[DD-r2SCAN] β-Ga2O3, point defect Rh_Ga, most favourable atomic arrangement for each defect charge (remark: not checked against measurements): relaxation volume ΔV_rel of the 0 charge state = 2.4 Å3, slope of the defect formation energy versus biaxial strain in the (001) plane (tensile positive) for charge state 0 = -49 meV/%, strain coefficient of the formation energy for uniaxial stress along [100], tension positive, charge state q = 0 = -9 meV/%
[B2GP-PLYP-D3(BJ)//ωB97X-D3(BJ)] dissociative ionization of gas-phase SbH2I by electron impact to give SbHI⁺ + H + 2e⁻ (remark: not checked against measurements): thermochemical threshold Eth(0 K) = 10.61 eV
[r2SCAN on r2SCAN+rVV10 geometries] isolated slab with 8 metal-atom layers built from bulk ferroelectric Pca21 HfO2 in the (101) orientation, c as the polar axis, 3 O removed from each side per 36 Å² cell, 2 F added for every O removed (remark: not checked against measurements): energy of the parent bulk crystal relative to the bulk monoclinic (P21/c) phase = 61.7 meV per cation
[HSE06 + Boltzmann transport with a constant relaxation time] Li2AgSn2 (I41/amd), r2SCAN structure (remark: the same calculation in r2SCAN missed its lab check on Hall coefficients for a constant mean free path): ordinary Hall coefficient for B ∥ a and ωcτ ≪ 1 at 295 K (RH < 0 for electrons) = 4.77 ×10⁻¹⁰ m³/C, low-field ordinary Hall coefficient RH at 295 K for B ∥ c = 3.22 ×10⁻¹⁰ m³/C, directionally averaged low-field Hall coefficient R0 at T = 295 K = 4.25 ×10⁻¹⁰ m³/C
[DFT-LDA] polar orthorhombic (Pca21) ZrO2 with Si on 3.12% of the cation sites and uncompensated vacancies on 3.12% of the O sites, stress-free, one quasi-random Zr31SiO62 cell (remark: not checked against measurements): cell parameter a = 5.208 Å, b = 5.001 Å, c = 4.991 Å
[RPBE//r2SCAN+rVV10] otherwise H-covered Si(001)-2×1, reaction SiCl4(g) → SiCl3* + Cl* (dissociative adsorption) at the two atoms of one dimer (bare Si and bare Si), 2.36 nm² cell (remark: r2SCAN+rVV10 missed its lab check on barriers): energy barrier measured from the adsorbed state = 0.47 eV, saddle-point energy relative to the separated reactants = 0.67 eV, activation energy for the back reaction = 2.21 eV, overall energy barrier (largest rise from any state to a later one) = 0.67 eV
[DFT (r2SCAN)] amorphous InGaZnO4 of low density (5.24 g/cm³), Ga atom (bonded to 4 O at 1.80 to 1.91 Å), defect-free, quenched sample 6 (remark: such values missed their lab check; a learned potential made the glass): ⁷¹Ga quadrupolar coupling constant C_Q = -19.2 MHz, asymmetry parameter η of the electric field gradient tensor = 0.78
[DFT-LDA] perovskite modification of PbHfO3, single-domain R3c phase at 0 K, strain fixed at the stress-free geometry, pseudocubic a ≤ b ≤ c (remark: not checked against measurements; the cell is polar, so this may be a frozen ferroelectric's response): static dielectric constant along a = 68.8, εb(0) = 68.8, static εr along c = 69.4
[dielectric-dependent range-separated hybrid r2SCAN] Nb_W in freestanding 1L WSe2 (2H phase, biaxial strain ε = +2%) (remark: depends on the cell's size; a charge is only barely stable; such values missed their lab check): trap level Et − Ev (+/0) = 0.07 eV, trap depth Ec − Et (+/0) = 2.21 eV, defect level ε(+1/0) with respect to the vacuum level = -5.77 eV
[r2SCAN+rVV10] wurtzite Al0.67Sc0.33N alloyed with B at 16.7% of the cation sites, (0001) film, -3% biaxial strain, one Al24Sc16B8N48 SQS (remark: not checked against measurements): longitudinal bulk acoustic wave velocity along the c axis, open circuit = 8.93 km s⁻¹
[rev-vdW-DF2] atomic O adsorbed on Ru(0001) precovered with 3.9 CO per nm², 1.02 nm² cell: total net Bader charge summed over the adsorbate atoms = -0.86 e, ΔWF on adsorption = 0.03 eV, top harmonic vibrational frequency of the adsorbed species = 472 cm⁻¹
[PBEsol ΔSCF on r2SCAN+rVV10 geometries] bare Rh(111), surface Rh atom (bonded to 9 Rh, and to N of the adsorbate; 0.1 Å above the adsorbate-free surface's top heavy atom; one of 2 alike) beside intact adsorbed NH2, coverage 1.01 per nm²: Rh 3d5/2 core-level binding energy relative to EF (calibrated against one experimental peak) = 307.12 eV, XPS chemical shift of Rh 3d5/2 from the substrate component = -0.10 eV
[r2SCAN+rVV10] fluorinated α-Al2O3(1-102), with 8.2 terminal F and 8.2 bridging F per nm², etch step *AlF3 + HF(g) → *AlF3-F + H (on 1 O) (HF splitting its H-F bond), 1.22 nm² cell (remark: the saddle covers only a later part of the step; the surface is metastable, as it has a lower form): change Δp in the outward component of the cell's electric dipole moment from the starting surface to the activated complex = 0.52 e Å
[DFT (PBEsol)] tetragonal (P42/nmc) HfO2 with Si on 6.25% of the cation sites, clamped to the polar phase's (001) plane at -1% biaxial strain, in its own lowest orientation, one quasi-random Hf30Si2O64 cell (remark: not checked against measurements; the tetragonal cell is distorted, and is tetragonal only on average): calculated band gap (counting any defect levels) = 4.4 eV
[hybrid DFT (HSE06)] an N dangling bond (backed by three Ga) near the interface of Al2SiO5 on GaN(0001), 1.1 Å into the GaN from interface 2, the N face, (000-1), of GaN against Al2SiO5, total charge 0, reaction: N• + H2 → N-H + H (remark: one path at one site in one model; the released atom ends up bonded, not free; not checked against measurements): final-state energy on the reaction path, measured from the unreacted neutral dangling bond and isolated H2 = -0.22 eV, reaction energy for infinitely separated reactants and products = -0.32 eV
[DFT (r2SCAN)] Hf0.5Zr0.5O2 (Pca2₁) doped with C at 12.5% of the cation sublattice, zero stress, one Hf14Zr14C4O64 special quasirandom structure (SQS) (remark: not checked against measurements): calculated band gap (counting any defect levels) = 3.8 eV
[DFT (PBEsol)] an N vacancy in a stack of amorphous HfO2 between TaN(001) electrodes, 4.5 Å inside the electrode from interface 1, at a site bonded to 6 Ta, 8.0×10¹³ per cm² (remark: one site in one model; only its sign was checked against measurements): ΔΦB,n (> 0 when the effective work function increases) = 0.00 eV
[CCSD(T)//ωB97X-D3(BJ)] gaseous SiF3Br, name: bromotrifluorosilane: vertical ionisation energy (VIE) = 12.14 eV, adiabatic ionization energy = 11.55 eV
[PBEsol at r2SCAN's lattice] wurtzite GaN, Fe_Ga–S_N complex, charge +1, C3v symmetry, local vibrational mode: the highest of 2, mainly a stretch of Fe-S, in a phonon gap (remark: its lab check passed, but had no case like this): vibrational frequency in the harmonic approximation = 383 cm⁻¹
[r2SCAN+rVV10//rev-vdW-DF2] Al(CH3)3Cl adsorbed on Mo(111) (remark: the same calculation in rev-vdW-DF2 missed its lab check; some starts fell apart, so it may be short-lived): ΔEf [Al(s), CH4(g), HCl(g), H2(g) reference] = -1.91 eV
[RPBE//r2SCAN+rVV10] clean hexagonal La2O3(0001) surface, reaction La* + Al(CH3)3(g) → [1 Al in La's place]* + La(CH3)3(g) at a top La atom (originally bonded to 6 O), surface area of 1.20 nm² per cell (remark: not checked against measurements): ΔE_rxn of the conversion = 3.37 eV
[r2SCAN+rVV10] one Y atom on free-standing graphene with a 21.8° tilt boundary of pentagons and heptagons, where it lands, in a periodic sheet of 96 atoms: WF, atom side = 3.81 eV
[DFT (r2SCAN)] L12 Al3Li(111) roughened by 0.5 monolayer of its own atoms on random lattice sites, mean of 2 realizations, slab cross-section 111 Å² (remark: not checked against measurements): fraction of reflected electrons with conserved in-plane wavevector = 0.45, R_inter (fraction of electrons reflected into another band) = 0.50
[DD-PBE0] a-In-Ga-Zn-O (In:Ga:Zn = 2:3:1) containing an O_i defect, at a site where it rests at charge 0 as a peroxide ion, with O bonded to Ga at 1.95 Å, In at 2.11 Å, and O bonded to Ga at 2.09 Å, In at 2.17 Å, In at 2.27 Å (remark: a learned potential made the glass; not checked against measurements, and a related check on crystals missed; a single hole may be bound too weakly; one site in one model; a lower form of another sort isn't counted): U_eff = -1.30 eV
[r2SCAN+rVV10] 180° polarization domain wall on the (110) plane of orthorhombic ZrO2 (space group No. 29, Pca2_1), with the tetragonal pattern reversed and the polar layers in register (remark: not checked against measurements): domain wall energy = 156.3 mJ/m², barrier for the whole wall to move one step, with oxygen staying in its cation tetrahedron = 535.5 mJ/m², 0 K critical field Ec for uniform domain wall translation without oxygen leaving its cation tetrahedron = 33 MV/cm, ΔP across the wall (O staying in its cation tetrahedron) = 107.4 μC/cm², domain-wall expansion (wall-normal) = -7 pm
[ωB97M-V//ωB97X-D3(BJ)] TiOBr + Br⁺ dissociation channel of isolated TiOBr2⁺ (remark: not checked against measurements; unsure, as CCSD(T) disagrees): 0 K dissociation energy = 5.01 eV
[DFT (r2SCAN)] InP (F-43m, no. 216), Si substituting for In at the P core of a 30° Shockley partial, Burgers vector 1/6⟨112⟩, line along ⟨110⟩, glide plane (111), core structure: glide set, with its core atoms paired along the line, one defect per 16.7 Å of line (remark: this method missed its lab check in Si; includes the potential of a charged line, which depends on the cell): Eb to the dislocation (Eb > 0 attractive), EF − E_VBM = 0.49 eV = 0.23 eV, Eb to the dislocation (Eb > 0 attractive), EF − E_VBM = 0.99 eV = 0.72 eV
[HSE06 on r2SCAN+rVV10 geometries] polar orthorhombic (Pca21) ZrO2 with Bi on 12.5% of the cation sites and compensating vacancies on 3.12% of the O sites, stress-free, one quasi-random Zr28Bi4O62 cell, uniform polarization reversal with oxygen crossing the cation planes, through Pbcm (remark: not checked against measurements): ferroelectric switching energy barrier = 182.4 meV per formula unit
[DFT (PBEsol)] Si substituting for Al at the Σ5 (310)[001] symmetric tilt grain boundary in θ-CuAl2, 1 solute atom per 0.91 nm² (remark: not checked against measurements): energy of the solute at its most stable segregation site minus that on a substitutional site in bulk CuAl2 = -0.21 eV
[DFT (r2SCAN)] asymmetrical tilt grain boundary Σ3 (55-4)/(-1-18), rotation axis [1-10], in fcc Cu: closest Cu-Cu approach = 2.39 Å
[r2SCAN + spin-orbit coupling + Boltzmann transport with a constant relaxation time] Sn4IrLi (I4/mcm, no. 140), geometry optimized at the r²SCAN level (remark: the same calculation in r2SCAN missed its lab check on Hall coefficients for a constant mean free path; the mean Hall coefficient's sign depends on the scattering that is assumed; so anisotropic that a polycrystal's value can lie far from the mean): ordinary Hall coefficient for B ∥ a and ωcτ ≪ 1 at 295 K (RH < 0 for electrons) = 17.8 ×10⁻¹⁰ m³/C, low-field ordinary Hall coefficient RH at 295 K for B ∥ c = 9.00 ×10⁻¹⁰ m³/C, directionally averaged low-field Hall coefficient R0 at T = 295 K = 14.9 ×10⁻¹⁰ m³/C
[r2SCAN-D4//ωB97X-D3(BJ)] O atom elimination from OsOCl4 upon gas-phase electron capture to leave the OsCl4⁻ anion (remark: not checked against measurements): thermochemical threshold Eth(0 K) = 1.11 eV